| Crystal | Case | Theory | Remark | Transition level above valence band of amorphous ZrO2 (+1/0) [eV] | Transition level above valence band of amorphous ZrO2 (0/-1) [eV] |
|---|---|---|---|---|---|
| interstitial H near the interface of amorphous ZrO2 on amorphous Al2O3 | 1.6 Å into the amorphous ZrO2 from interface 2, bonded to 1 O at charge +1, bonded to 2 Zr at charge -1 | TASK | one site in one model; a metastable level in HSE06; the H stays a proton, with its electrons on the stack's own atoms; its depth differs with its charge; the same calculation in HSE06 missed its lab check | 4.49 | 1.54 |